Calculated properties

[rev-vdW-DF2] Rh(hfac) adsorbed on Rh(111), hfac: hexafluoroacetylacetonate: shortest bond from adsorbate Rh to surface Rh = 2.42 Å, shortest bond from adsorbate O to surface Rh = 2.12 Å, shortest bond from adsorbate C to surface Rh = 2.09 Å, longest O-C bond length within the adsorbate = 1.37 Å, longest C-C bond length within the adsorbate = 1.55 Å, Rh-O bond length within the adsorbate = 2.02 Å